Computed values

| crystal | system | theory | remark | C_Q (e²qQ/h) of ¹⁷O [MHz] |
|---|---|---|---|---|
| amorphous InGaZnO4 of low density (5.53 g/cm³) | O atom (bonded to 2 In and 1 Ga; 3.51 Å from the defect) at interstitial H (charge +1; as a hydroxyl; nearest metals Ga at 2.4 Å, In at 2.7 Å, Ga at 2.8 Å, Zn at 2.9 Å and Ga at 2.9 Å) | HSE06 on r²SCAN geometries | such values missed their lab check; a learned potential made the glass | 4.79 |